First-principles data

At the PBEsol level, indium tantalate [Pnc2] shows a calculated electronic band gap of 3.37 eV. At the HSE06 level, AuV [Pmma] (on the lattice of VPt) shows a calculated electronic band gap of 0.00 eV. At the PBEsol level, Ge₅C₃ [R3m] shows a calculated electronic band gap of 0.00 eV. At the r2SCAN+D3(BJ) level, fluorine [R3̄m] (remark: doubtful: two programs disagree under rVV10) shows a calculated electronic band gap of 3.51 eV.